amorphous Ga-Zn oxide (Ga:Zn = 2:1), O atom (neighbours Ga at 1.81 Å (which has 4 O), Ga at 1.86 Å (5 O), Zn at 2.00 Å (4 O)), defect-free, quenched sample 1, 1 eV broadening, energy scale calibrated to ZnO's measured peak by LAK with a full core hole on r2SCAN geometries (remark: not checked against measurements; a learned potential made the glass) -> peak cross-section of the O K-edge absorption (1st of 3 peaks) 1.09 Mb, peak cross-section of the O K-edge absorption (2nd of 3 peaks) 0.54 Mb, peak cross-section of the O K-edge absorption (3rd of 3 peaks) 0.54 Mb
non-crystalline In–Ga–Zn oxide with [In]:[Ga]:[Zn] = 5:1:6, In atom (bonded to 6 O; 2.75 Å from the defect) at interstitial H (charge +1; as a hydroxyl; nearest metals Zn at 2.4 Å, Ga at 2.6 Å, Zn at 2.6 Å, Zn at 2.7 Å and In at 2.8 Å) by r²SCAN (remark: not checked against measurements; a learned potential made the glass; without the cell's charged background, about 0.2 eV higher per unit of positive charge; with the core hole its sign may differ) -> initial-state In 1s binding-energy shift (relative to its element's mean in the defect-free film) 0.58 eV, initial-state In 1s binding-energy shift (relative to the same atom without the defect) 0.24 eV
pristine monoclinic HfO₂(1̄11), surface Hf atom (bonded to 6 O, and to F of the adsorbate; 0.9 Å below the adsorbate-free surface's top heavy atom; one of 3 alike) beside reacted SF4 (split into F3S (on Hf and O) and F (on Hf)), 0.76 nm⁻² coverage by PBEsol ΔSCF on r2SCAN+rVV10 geometries (remark: its lab check passed, but had no case like this; other products may be lower; less sure for a transition metal in a compound) -> core-level Hf 4f7/2 binding-energy shift (relative to the substrate's own line) 0.13 eV
cubic BAs [F-43m], Mo on B's site, neutral, 1 unpaired electron, 1e20 defects/cm³ by r2SCAN + T-matrix and Boltzmann transport (remark: this method missed its lab check; leaves out scattering by the defect's spin or reorientation; rough, as its electronic state depends on the k-points) -> lattice thermal conductivity at 300 K (with only the defect's mass change) 171 W/(m K), lattice thermal conductivity at 300 K (with only the defect's force-constant change) 142 W/(m K)
α-quartz GeO₂ [P3₁21, No. 152], sulfur incorporated on the oxygen sublattice, charge +1, spin 1/2, about C1 symmetry, nucleus: Ge with 3 O at 1.72 Å and 1 S at 2.26 Å, 2.26 Å from the atom with the most spin, mean of 2 alike by DD-PBE0 on HSE06 geometries (remark: a lower, rearranged state exists) -> quadrupole coupling eQVzz/h of ⁷³Ge -52.3 MHz, net spin on the atom (in its Voronoi cell) -0.003 electrons
PtAl₂ [Fm3̄m, No. 225], molybdenum incorporated on the platinum sublattice by optB86b-vdW on r2SCAN geometries (remark: not checked against measurements) -> solution energy (against bulk Mo and bulk Pt) 4.32 eV
hydroxylated α-Al₂O₃(0001) (15.3 bridging OH/nm²), C atom (in a molecule with no bond to the surface; bonded to 3 H and C) of intact adsorbed butanal, 0.73 nm⁻² coverage by PBEsol ΔSCF on r2SCAN+rVV10 geometries -> core-level C 1s binding energy (from the vacuum level of the adsorbate-free surface, calibrated to one measured line) 289.77 eV
diffusion of the pair of substitutional P and a vacancy on Al sites in bulk CsCl-type IrAl by GGA-PBEsol (remark: not checked against measurements) -> migration barrier 2.56 eV
AlN(101̄0) fully covered with Al–NH₂ and N–H groups (one adsorbate per top-layer Al or N), band of the symmetric Si-C stretch of CH3 bonded to Si (mixed with the Al-N stretch of NH bonded to Al and Si; Si-N stretch of NH bonded to Al and Si; the lower in wavenumber of 2 such; one mode per cell) at the reacting site after the step N-H* + SiMe3(NMe2) → N-SiMe3* + HNMe2, simulation cell of 0.9 nm² by r2SCAN+rVV10 (remark: the product may have lower forms; less sure, as it couples to atoms that were held) -> share of the named motion in the band 23 %
monoclinic ZrO₂ [P2₁/c, No. 14], calcium–tantalum defect pair (Ca_Zr–Ta_Zr), charge -2, spin 1/2, about C1 symmetry, nucleus: Zr with 7 O at 1.98 to 2.34 Å, 3.9 Å from the atom with the most spin by r2SCAN on HSE06 geometries (remark: hardly checked against measurements for such a metal; the isotropic part lacks core polarization; in a test radical the isotropic part was over 25% off the all-electron value) -> axial ⁹¹Zr hyperfine coupling b (A∥ = a + 2b) 1.50 MHz
indium gallium oxide (amorphous, 1 In per 5 Ga), Ga atom (bonded to 4 O; 2.70 Å from the defect) at an O vacancy (charge 0; the missing O was bonded to 1 In and 2 Ga; nearest metals Ga at 1.4 Å, In at 2.0 Å, Ga at 2.7 Å, Ga at 2.9 Å and Ga at 3.3 Å) by LAK on r2SCAN geometries (remark: such values missed their lab check; a learned potential made the glass) -> quadrupole coupling C_Q of ⁷¹Ga 19.2 MHz
CH₃(ads) on RuAl(100) with Al termination and a precoverage of 14.9 Al/nm², A = 1.07 nm² by optB88-vdW//rev-vdW-DF2 (remark: the same calculation in rev-vdW-DF2 missed its lab check on clean surfaces; the layer is metastable) -> adsorption energy (negative if bound) -2.41 eV, change in adsorption energy from the clean surface (positive if weaker) -0.03 eV
low-density a-InGaZnO₄ model with ρ = 5.53 g·cm⁻³, In atom (bonded to 5 O; 3.65 Å from the defect) at two interstitial H from a split H2 (charge 0; as one H on metal and a hydroxyl; the metals nearest to either H are Zn at 1.6 Å, Ga at 2.4 Å, Zn at 2.5 Å, Ga at 2.6 Å and Zn at 2.7 Å) by r²SCAN (remark: not checked against measurements; a learned potential made the glass; with the core hole its sign may differ) -> initial-state In 1s binding-energy shift (relative to its element's mean in the defect-free film) -0.16 eV, initial-state In 1s binding-energy shift (relative to the same atom without the defect) -0.21 eV
B(OH)₂-OSi(OH)₃ + H₃PO₄ + H₃O⁺ reaction in water (B-O cleavage, borosilicate glass cluster model), 1 M pre-complexed etchant, +3 explicit H2O, associative route by LC-ωPBE-D3(BJ)/SMD//B3LYP-D4 (remark: this method missed its lab check) -> Gibbs energy barrier at 25 °C (largest rise from the reactants or any minimum reached first) 60.9 kJ/mol, log10 of the Eyring rate per bond in s⁻¹ (25 °C, 1 mol/L of preassociated etchant) 2.1
Ru₂Al₃ [I4/mmm, No. 139], Pᵢ diffusion by RPBE on rescaled r2SCAN geometries (remark: not checked against measurements) -> migration barrier for diffusion in three dimensions (without zero-point energy) 2.32 eV, migration barrier for diffusion in three dimensions (with zero-point energy from r2SCAN) 2.30 eV
non-crystalline In–Ga–Zn oxide with [In]:[Ga]:[Zn] = 1:3:6, O atom (bonded to 3 Ga; 3.57 Å from the defect) at an O vacancy (charge 0; the missing O was bonded to 1 In, 1 Ga and 2 Zn; nearest metals Zn at 1.6 Å, Zn at 1.7 Å, In at 2.2 Å, Ga at 2.4 Å and Zn at 2.8 Å) by r²SCAN (remark: not checked against measurements; a learned potential made the glass; with the core hole its sign may differ) -> initial-state O 1s binding-energy shift (relative to its element's mean in the defect-free film) -0.01 eV, initial-state O 1s binding-energy shift (relative to the same atom without the defect) -0.25 eV